Q: What does r2SCAN+rVV10 give for the reaction C6H15OSi* + H* → C6H16OSi at a full inhibitor layer of butyl(dimethylamino)dimethylsilane (bound by SiMe2(nBu)(NMe2) + H* → SiC6H15* + C2H7N; 2.1 per nm²) on amorphous SiO2 with 4.1 OH/nm² (surface cell area 1.45 nm²) (remark: an unconfirmed saddle; one patch of a glass that a learned potential made; the saddle covers only part of the step; the slab has a lower form)?
A: The H–O separation at the saddle point for the bond that forms is 0.96 Å, the O–Si separation at the saddle point for the bond that forms is 1.69 Å, the O–H separation at the saddle point for the bond that breaks is 2.14 Å, the O–Si separation at the saddle point for the bond that breaks is 2.66 Å and the lower limit of the transition-state imaginary frequency is 45 cm⁻¹.

Q: What does r2SCAN+rVV10 give for the reaction C3H7Cl2OSi* + H* → C3H8Cl2OSi at a full inhibitor layer of trichloro(propyl)silane (bound by Si(nPr)Cl3 + H* → SiC3H7Cl2* + HCl; 2.7 per nm²) on amorphous Al2O3 with 7.2 OH per nm² (1.11 nm² cell) (remark: one patch of a glass that a learned potential made; the slab has a lower form)?
A: The H–O separation at the saddle point for the bond that forms is 1.09 Å, the O–H separation at the saddle point for the bond that breaks is 1.37 Å, the O–Al separation at the saddle point for the bond that breaks is 2.06 Å, the lower limit of the transition-state imaginary frequency is 255 cm⁻¹ and the zero-point correction to the energy barrier (ΔZPE‡) is -0.09 eV.